Calculated properties

Ru(0001) surface reaction step Al(CH3)3Cl(s) + RuCl(CO)3(s) → Ru(CH3)Cl(CO)3(s) + Al(CH3)2Cl(s), with (s) denoting an adsorbed surface species / rev-vdW-DF2 (remark: this method missed its lab check; a bond is so stretched that an adsorbate may be little more than its pieces; close to its periodic image, so may depend on the cell's size; the barrier may be far too high, as the path may not begin at the reactant's lowest pose; the path may not begin at the reactant's pose; only an estimate, as no saddle converged) / E_act vs. separately adsorbed reactants 2.45 eV